tungsten(IV) sulfide (WS2), nanosheet, bilayer, 180° twist, S on top of W by PBE+D3(BJ) -> electron affinity 3.91 eV
GaSe, sheet, two layers, parallel, Se over Se by r2SCAN+D3(BJ) -> electron affinity 3.71 eV
SnS2, sheet, two layers, turned 180°, S over Sn by PBE -> electron affinity 5.29 eV